First-principles data

When the indium gallium antimonide In5Ga2Sb7 (#119) is calculated with r²SCAN0, the calculated band-gap energy is 0.97 eV. We ran optB88-vdW on the sodium silver zirconium selenide NaAg3ZrSe4 (#215) and found that its harmonic mean of the directional hole effective masses is 0.641 m_0. We ran DFT-HSE06 on the indium gold antimonide InAu2Sb (#6) (+1.5% strain along the [010] axis, no transverse cell relaxation) (remark: doubtful: it relaxed to a cell whose proportions differ from the given one's by over 8%; without LO-TO splitting) and found that its maximum zone-center phonon frequency (no LO-TO splitting) is 137 cm^-1. When intermetallic Zr2Cu3Ga (#166) is calculated with DFT-r2SCAN, the mean atomic volume is 15.6 A^3/atom.